Calculated properties

Within r2SCAN with HSE06 band edges, the V(N) defect in Zn2GaO2N [Cmc2_1, No. 36] (remark: further charges may be stable) is found to have a transition level above valence band (+3/+1) of 0.64 eV and a transition level below conduction band (+3/+1) of 2.00 eV. Within r2SCAN with HSE06 band edges, the S(Al) defect in chalcopyrite AgAlS2 [I-42d, No. 122] (in the growth that favours it most) is found to have a formation energy with Fermi level at valence band top (charge 0) of 2.45 eV, a formation energy with Fermi level at valence band top (charge -1) of 3.88 eV, a formation energy with Fermi level at valence band top (charge -2) of 6.30 eV and a formation energy with Fermi level at valence band top (charge -3) of 8.93 eV. the (011) BaBi2O6 surface [Fddd, No. 70] (O-terminated, with O and Bi beneath) was studied in r²SCAN, where its surface energy equals 0.65 J/m2. Within r²SCAN, the neutral V(Ba) defect in cubic perovskite BaNbO3 (Ba-rich) is found to have a unrelaxed formation energy of 3.43 eV and a change of net moment of 0.0 μB. the (111) NaCl-type SnSb surface (terminated by a half layer of Sn, with Sb beneath) was studied in r2SCAN+rVV10, where its work function equals 4.45 eV. Within r2SCAN with HSE06 band edges, the Na(Ca) defect in Ca3(PO4)2 [R-3m, No. 166] (site 6c at 0 0 0.2) (remark: further charges may be stable) is found to have an emission width at 300 K (electron capture at charge 0) of 0.86 eV. Within r²SCAN, the (011) LuCoC2 surface [Amm2, No. 38] (Co-terminated, with C beneath) is found to have a work function of 4.11 eV. A random solid solution of MgV0.75Al1.25O4 [I4_1/amd, No. 141] was studied in r2SCAN+U, where its volume equals 9.9 Å³/atom.